DFT results

amorphous InGaZnO4 of low density (4.75 g/cm³), O atom (neighbours Ga at 1.83 Å (which has 4 O), Zn at 1.94 Å (4 O), In at 2.08 Å (4 O)), defect-free, quenched sample 4, 1 eV broadening, energy scale calibrated to ZnO's measured peak by LAK with a full core hole on r2SCAN geometries (remark: not checked against measurements; a learned potential made the glass) -> peak absorption cross section at the oxygen K edge (1st peak out of 4) 0.72 Mb, O K-edge XANES peak height (absolute cross section, 2nd of 4 peaks) 1.02 Mb, maximum cross-section of the 3rd of 4 peaks in the O K-edge absorption spectrum 0.73 Mb, O K-edge NEXAFS peak height (absolute cross section, 4th of 4 peaks) 0.42 Mb